Calculated properties

* KRhTe2 [R-3m]: r²SCAN+rVV10 E_form -0.73 eV/atom
* Cl2 Nb1 S2 [C2/m]: r²SCAN ρ_calc 3.28 g/cc, energy above the convex hull of competing phases -43 meV per atom, E_coh 4.23 eV/atom; vs observed: density 3.45 g/cm³ (monoclinic, X-ray density)
* Ac2 Bi1 Te1 [R-3m]: PBEsol logarithmic average phonon frequency ω_log 8.7 meV, λ⟨ω²⟩ 26 meV²
* As2 Xe1 [P6_3/mmc]: r²SCAN+D4 electron effective mass for density of states calculations 0.21 m_0, minimum energy separation to the next conduction band for states near the CBM 0.08 eV, smallest principal value of the conduction-band effective mass tensor 0.11 m_0, electron effective mass in the heaviest direction 0.89 m_0, energy separation to the next conduction band at the CBM 0.22 eV, valence-band DOS effective mass 2.04 m_0
* Li1 Mg2 N4 Tc1 [Pna2_1]: r²SCAN mean atomic volume 12.4 A^3/atom
* LaY [R-3m]: PBEsol ρ_calc 5.86 g/cc, DOS at the Fermi level 1.21 per eV per atom
* Ca1 Hf1 S3 [Cmcm], gap: HSE06, wavelength: 589, thickness: 500: PBEsol calculated E_P at the smallest direct gap 0.00 eV
* I6 Li2 Se1 [C2/m]: r²SCAN, of the electrons alone, at long wavelengths n_max − n_min 1.742, optical refractive index 2.702